formula  space group  case  method  remark  calculated band gap [eV]
CsCoS2  Immm, #71  -3.6% uniaxial strain along [001]  DFT-HSE06  doubtful  1.0